Computed values

Formula	Symmetry	System	Method	Remark	Result
Ge2 Nd1 Re2	C2/m	-	phonons alone in PBEsol, at 300 K	-	300 K mean free path of conduction electrons 4.6 nm
Ni13 O42 Sr18	P1	-	r2SCAN+U	-	formation energy -2.05 eV atom⁻¹
Li2PdGe	F-43m	-	r2SCAN+rVV10, from the optical spectrum	-	intraband plasma frequency 7.50 eV
O4 Pd2 Y1	I4_1/a	-	phonons alone in r2SCAN, at 300 K	-	300 K mean free path of conduction electrons 9.1 nm
AgAlTe2	I-42d	-	r2SCAN+rVV10	-	phononic thermal conductivity κ_ph parallel to the crystallographic a axis at 300 K from the BTE at the r2SCAN level 1.55 W m⁻¹ K⁻¹; b-axis lattice thermal conductivity at 300 K from the Boltzmann transport equation with r2SCAN 1.55 W m⁻¹ K⁻¹; κ_ph ∥ c (300 K, BTE, r2SCAN) 1.44 W m⁻¹ K⁻¹; mean free path above which phonons carry half of the heat at 300 K (Boltzmann transport, r²SCAN) 45.0 nm; κ_L (avg., isotopically pure, 300 K, r2SCAN-BTE) 1.52 W m⁻¹ K⁻¹; four-phonon scattering fraction for heat-carrying modes at 300 K from the Boltzmann transport equation with r2SCAN 26.5 %
T2-MgAl2C2	P-3m1	-	DD-r2SCANH	-	calculated bandgap energy 2.84 eV
BaAg8Al4	I4/mmm	-	r2SCAN meta-GGA	-	net magnetization 0.00 Bohr magnetons per atom
O2 Sb1 Tb2	I4/mmm	-	r2SCAN meta-GGA	-	compression modulus 81 GPa
MgGeAs2 (magnesium germanium arsenide)	I-42d	(001) facet	r2SCAN+rVV10	-	specific surface energy 0.93 J/m2
Ca2P2Se6	R-3	-	r2SCAN+rVV10	-	net magnetization 0.00 Bohr magnetons per atom
Mg1 Sb2 Te4	R-3m	-	r2SCAN+rVV10	-	compression modulus 33 GPa
Ag2 Hg1 Sn1 Te4	I-4	temperature: 300	Boltzmann equation in r2SCAN+rVV10	without scattering by electrons	mean phonon thermal conductivity κ_ph at 300 K calculated using r2SCAN with van der Waals corrections 0.60 W m⁻¹ K⁻¹; minimum over directions of the lattice thermal conductivity κ_l at 300 K from r2SCAN Boltzmann transport 0.53 W m⁻¹ K⁻¹; max-to-min anisotropy ratio of the phonon thermal conductivity at 300 K from r²SCAN BTE calculations 1.16
O29 V12	Pm	-	r2SCAN+U	-	shear modulus μ 37 GPa; Young's modulus 94 GPa
In9 Rh4 Sc11	Cmmm	-	r2SCAN+rVV10	the magnetic order is undecided	net magnetization 0.04 Bohr magnetons per atom
NdBiO2Cl2	P4/nmm	temperature: 300	Boltzmann equation in the hybrid HSE06+D3	-	average lattice thermal conductivity at 300 K from the Boltzmann transport equation (HSE06) 2.79 W m⁻¹ K⁻¹; lattice contribution to the thermal conductivity at 300 K, minimized over direction (Boltzmann equation, HSE06 hybrid functional) 1.00 W m⁻¹ K⁻¹; lattice thermal conductivity anisotropy ratio κ_max/κ_min at 300 K (BTE, HSE06) 3.70; mean relative phonon linewidth at 300 K (HSE06) 3.3 %; off-diagonal share of the phonon thermal conductivity at 300 K calculated with HSE06 8.04 %
C1 O5 Sc5	C2/m	-	r2SCAN meta-GGA	-	shear modulus μ 116 GPa; Young's modulus 285 GPa
PrSbTe	P4/nmm	-	r2SCAN, with independent particles	-	film extinction coefficient at 365 nm 2.05; refractive index n of the film at 365 nm 3.01
CaBi4O9	P2/c	-	Boltzmann equation in r2SCAN	-	off-diagonal share of the lattice thermal conductivity at 300 K from r2SCAN Boltzmann transport 29.16 %; max-to-min anisotropy ratio of the phonon thermal conductivity at 300 K from r²SCAN BTE calculations 1.35; minimum over directions of the lattice thermal conductivity κ_l at 300 K from r2SCAN Boltzmann transport 1.38 W m⁻¹ K⁻¹; mean relative spectral width of the phonon modes at 300 K from Boltzmann transport theory at the r²SCAN level 4.33 %; r²SCAN-calculated mean κ_ph at 300 K 1.56 W m⁻¹ K⁻¹
Ga1 Mg2 N4 Sb1	Pc	-	DD-r2SCANH with spin-orbit coupling	-	offset of the lowest direct gap above the band gap computed with DD-r²SCANH 0.00 eV
ZnSnF6 (zinc hexafluorostannate)	R-3	-	r2SCAN meta-GGA	-	net magnetization 0.00 Bohr magnetons per atom
Bi1 Na1 O6 Pb2	R3	-	r2SCAN meta-GGA	-	net magnetization 0.00 Bohr magnetons per atom
Al3 Ti2 Zn3	Pmmm	-	r2SCAN+rVV10, from the optical spectrum	-	intraband plasma frequency 4.82 eV
Cd1 Ir1 Lu4	F-43m	-	r2SCAN, intrinsic part, bands filled at 300 K	-	SHC for spin along the spin-current direction (r2SCAN) 0 ħ/e S/cm; σ_SH (r2SCAN) 439 ħ/e S/cm
antiperovskite Mn3SnN	Pm-3m	-	r2SCAN meta-GGA	-	formation energy -0.33 eV atom⁻¹
Br6 Cs2 K1 Mo1	Fm-3m	-	r2SCAN+U+rVV10	-	calculated Kane energy E_P of the lowest direct interband transition 0.00 eV; calculated energy of the absorption threshold above the fundamental gap 0.78 eV
Bi5Ru2O12	C2/m	-	r2SCAN meta-GGA	-	density ρ 8.72 g/cm3; energy relative to competing phases 19 meV atom⁻¹; atomization energy per atom 4.27 eV atom⁻¹
Be1 Se4 Zn3	P-43m	-	a calculation of effective masses (r2SCAN on HSE06's structure, without spin-orbit coupling)	-	energy separation to the next band at the valence band maximum 0.00 eV
In2W3O12	Pbcn	-	an independent-particle absorption spectrum (r2SCAN, shifted to HSE06's gap)	-	calculated energy of the absorption threshold above the fundamental gap 0.10 eV; double refraction for 589 nm light 0.007; optical constant n at 589 nm 1.77
Rh1 V7	Im-3m	-	r2SCAN+DMFT at 600 K with a fixed double counting, paramagnetic, with an assumed rate for phonons	with mostly assumed scattering	dc resistivity ρ at T = 600 K (DMFT) 25 μΩ cm; S (DMFT, 600 K) -11.5 uV/K
Sr3UO6	P21/c	-	Boltzmann equation in the hybrid HSE06	-	wave-like tunneling fraction of κ_L at 300 K from the Boltzmann transport equation with HSE06 31.82 %; lattice thermal conductivity anisotropy ratio κ_max/κ_min at 300 K (BTE, HSE06) 1.04; lattice contribution to the thermal conductivity at 300 K, minimized over direction (Boltzmann equation, HSE06 hybrid functional) 1.49 W m⁻¹ K⁻¹; mean relative phonon linewidth at 300 K (HSE06) 6.2 %; average lattice thermal conductivity at 300 K (HSE06) 1.52 W m⁻¹ K⁻¹
A15 Mo3Sn	Pm-3n	-	DFT (PBEsol)	-	density ρ 10.41 g/cm3; energy relative to competing phases 33 meV atom⁻¹; N(E_F) 0.57 per eV per atom
Zr2V2C3	C2/m	-	r2SCAN with the coupling to phonons	-	electronic heat capacity coefficient calculated with r2SCAN, after any correction for spin-orbit interaction 10.22 mJ/(mol K²)